{"compound": "Ni₂Co₂EuB₄", "space_group": "P4̄", "method": "PBE", "volume per atom [Å^3/atom]": 11}
{"compound": "AcYCl₆", "space_group": "P6̄", "method": "r2SCAN+rVV10", "volume per atom [Å^3/atom]": 26}
{"compound": "LaTeBr", "space_group": "P2₁/c", "method": "PBE", "volume per atom [Å^3/atom]": 38}
{"compound": "BaGe3", "space_group": "P63/mmc", "method": "r2SCAN", "volume per atom [Å^3/atom]": 26}
{"compound": "Bi₃Mg₂Li₅", "space_group": "Imm2", "method": "HSE06", "volume per atom [Å^3/atom]": 23}
{"compound": "Rb2CuBeCl6", "space_group": "P21/m", "method": "r2SCAN+rVV10", "volume per atom [Å^3/atom]": 26}
{"compound": "AlPdTi", "space_group": "Cmcm", "method": "PBE", "volume per atom [Å^3/atom]": 16}
{"compound": "TaKRb₂Se₄", "space_group": "C2/c", "method": "r2SCAN", "volume per atom [Å^3/atom]": 39}
{"compound": "CsCu2F7", "space_group": "I4/mmm", "method": "r2SCAN", "volume per atom [Å^3/atom]": 14}
{"compound": "AuPt₂FeO₆", "space_group": "Cmmm", "method": "r2SCAN+U", "volume per atom [Å^3/atom]": 12}
{"compound": "CuLi₂Br₄", "space_group": "C2/m", "method": "r2SCAN", "volume per atom [Å^3/atom]": 23}
{"compound": "WC-type OsB", "method": "r2SCAN", "volume per atom [Å^3/atom]": 10}
{"compound": "Pa₂InBa₂CsO₉", "space_group": "P3̄m1", "method": "r2SCAN", "volume per atom [Å^3/atom]": 17}
{"compound": "Cd₂CO₆Se", "space_group": "P2₁/m", "method": "r2SCAN", "volume per atom [Å^3/atom]": 13}
{"compound": "ReBaO₃", "space_group": "C2/m", "method": "r2SCAN", "volume per atom [Å^3/atom]": 17}
{"compound": "Bi₂LaO₄Cl", "space_group": "P4/mmm", "method": "PBE", "volume per atom [Å^3/atom]": 18}